DFT results

When GaKGeS4 (space group #82) (in the unit cell of KGaSnS4) is calculated with r2SCAN+D3(BJ), the lowest optical phonon at the zone centre (negative if imaginary) is 76.06 cm⁻¹, the mean electronic relative permittivity is 4.404, the long-wavelength refractive index (mean over directions) is 2.099 and the birefringence (extraordinary less ordinary index) is -0.045.